{"compound": "BaSrHf2O6", "space_group": "P4/mmm", "system": "+1.2% uniaxial strain along [001]", "method": "GGA-PBEsol", "remark": "doubtful", "hole effective mass m_h* harmonically averaged over directions [m_0]": 1.191}